{"compound": "amorphous InGaZnO4 of low density (4.75 g/cm³)", "system": "O atom (bonded to 1 Ga and 2 Zn; 3.79 Å from the defect) at interstitial H (charge +1; as a hydroxyl; nearest metals Ga at 2.4 Å, Zn at 2.5 Å, Zn at 2.7 Å, Zn at 2.7 Å and Zn at 3.2 Å)", "method": "r2SCAN meta-GGA", "remark": "not checked against measurements; a learned potential made the glass; without the cell's charged background, about 0.2 eV higher per unit of positive charge; with the core hole its sign may differ", "initial-state O 1s binding-energy shift (relative to its element's mean in the defect-free film) [eV]": -0.64, "initial-state O 1s binding-energy shift (relative to the same atom without the defect) [eV]": 0.13}